Calculated properties

When a neutral Ag vacancy in RbAgCuVS4 [Ama2] is calculated with DFT-r2SCAN, the change of the net moment by a vacancy is 0.00 μB.

We ran DFT-r2SCAN on a neutral Zn vacancy in YIrZn [Cmcm] and found that its change of the net moment by a vacancy is 0.00 μB.

We ran DFT-r2SCAN on a neutral N vacancy defect in MoNb3N6 [Pmc2_1, orthorhombic] and found that its change of the net moment by a vacancy is 0.00 μB.

We ran DFT-PBEsol on a neutral N vacancy defect in Ti5ScN3 [C2/m, monoclinic] and found that its change of the net moment by a vacancy is 0.00 μB.